Calculated properties

Calculations on Co on Ta's site in B-Ta2O5 [C2/c] with r2SCAN with HSE06 band edges (remark: a further charge may be stable; this method missed its lab check) yield a highest stable charge state of 5 e and a minimum stable charge state of -3 e.

Calculations on a titanium interstitial in ordered Mg0.125Zn0.875Se [F-43m, cubic] (chemically ordered alloy) with DD-RSH-CAM (remark: a lower state may be missing; a charge may not be stable; a further charge may be stable; this method missed its lab check) yield a highest stable charge state of 3 e.

With DD-RSH-CAM, we obtain for bismuth on the selenium site in zinc-blende ZnSe [F-43m, cubic] (remark: a further charge may be stable; this method missed its lab check) a highest stable charge state of 3 e and a minimum stable charge state of -1 e.

Calculations on a zinc interstitial in ordered AlSb0.125As0.875 [F-43m, cubic] (chemically ordered alloy) with HSE06 hybrid DFT (remark: a further charge may be stable; a lower state may be missing; this method missed its lab check) yield a highest stable charge state of 2 e and a minimum stable charge state of 0.00 e.

With r2SCAN with HSE06 band edges, we obtain for a gold interstitial in α-gallium oxide (remark: a further charge may be stable; a lower state may be missing; the guest may have taken a host atom's site) a highest stable charge state of 5 e.

With DD-RSH-CAM, we obtain for niobium on the aluminum site in ordered Ga0.25Al0.75P [P-43m, cubic] (chemically ordered alloy) a highest stable charge state of 2 e and a minimum stable charge state of 0.00 e.

Calculations on aluminum on the zirconium site in t-zirconia with r2SCAN with HSE06 band edges (remark: this method missed its lab check) yield a highest stable charge state of 3 e and a minimum stable charge state of -1 e.

With DD-RSH-CAM, we obtain for cobalt on the niobium site in B-niobium pentoxide (remark: a further charge may be stable; the carriers may be the host's own; a charge may not be stable; this method missed its lab check) a highest stable charge state of 6 e.

Calculations on strontium on the gallium site in gallium antimonide-I with r2SCAN+rVV10 with HSE06 band edges (remark: this method missed its lab check) yield a highest stable charge state of 1 e and a minimum stable charge state of -1 e.

Calculations on Te on Sb's site in GaAlSb2 [P-4m2] (an ordered alloy) with r2SCAN+rVV10 with HSE06 band edges (remark: this method missed its lab check) yield a highest stable charge state of 1 e and a minimum stable charge state of 0.00 e.

With r2SCAN with HSE06 band edges, we obtain for bismuth on the barium site in tetragonal barium titanate (remark: the perfect host is probably unstable at 0 K; a further charge may be stable) a highest stable charge state of 1 e and a minimum stable charge state of 0.00 e.

With HSE06 hybrid DFT, we obtain for Re on In's site in InAlP2 [P-4m2] (remark: a charge may not be stable) a highest stable charge state of 2 e.

With r2SCAN+rVV10 with HSE06 band edges, we obtain for a phosphorus interstitial in zinc-blende cadmium telluride (remark: a lower state may be missing; a charge may not be stable) a highest stable charge state of 2 e.

With DD-RSH-CAM, we obtain for iridium on the lead site in ordered PbZr0.5Ti0.5O3 [R3m, rhombohedral] (Wyckoff 3a site, 9-fold coordinated by O, mean neighbour distance 2.77 Å) (remark: a lower state may be missing; a further charge may be stable) a highest stable charge state of 4 e and a minimum stable charge state of -1 e.

Calculations on palladium on the boron site in c-boron nitride with HSE06 hybrid DFT yield a highest stable charge state of 2 e.

Calculations on Cu on Mg's site in MgZn3Se4 [P-43m] (an ordered alloy) with HSE06 hybrid DFT (remark: a charge may not be stable; this method missed its lab check) yield a highest stable charge state of 1 e.

With r2SCAN with HSE06 band edges, we obtain for calcium on the scandium site in cubic scandium oxide [Ia-3, cubic] (Wyckoff 8a site, 6-fold coordinated by O, mean neighbour distance 2.12 Å) (remark: this method missed its lab check) a highest stable charge state of 1 e and a minimum stable charge state of -1 e.

With DD-RSH-CAM, we obtain for gadolinium on the beryllium site in wurtzite beryllium oxide [P63mc, hexagonal] (remark: the carriers may be the host's own; this method missed its lab check) a highest stable charge state of 1 e.

Calculations on Fe on Al's site in Al4Sb3As [P-43m] (an ordered alloy) with HSE06 hybrid DFT (remark: this method missed its lab check) yield a highest stable charge state of 0.00 e and a minimum stable charge state of -1 e.

Calculations on a nickel interstitial in YAG (YAG) [Ia-3d, cubic] with DD-RSH-CAM (remark: a lower state may be missing; a further charge may be stable; the carriers may be the host's own; a charge may not be stable; this method missed its lab check) yield a highest stable charge state of 4 e.

With HSE06 hybrid DFT, we obtain for Ti adsorbed on free-standing single-layer TiS3 a most positive stable charge state of 1 e and a lowest stable charge state of 0.00 e.

Calculations on Sn on Te's site in Mg3CdTe4 [P-43m] (an ordered alloy) with HSE06 hybrid DFT (remark: a further charge may be stable) yield a highest stable charge state of 4 e and a minimum stable charge state of -2 e.

Calculations on a sodium interstitial in ordered Mg0.5Zn0.5O [Pmc21, orthorhombic] (chemically ordered alloy) with r2SCAN with HSE06 band edges (remark: a lower state may be missing) yield a highest stable charge state of 1 e and a minimum stable charge state of 0.00 e.

With HSE06 hybrid DFT, we obtain for interstitial Au in monoclinic As2Se3 [P21/c] (remark: a lower state may be missing; a charge may not be stable; a further charge may be stable; this method missed its lab check) a highest stable charge state of 3 e.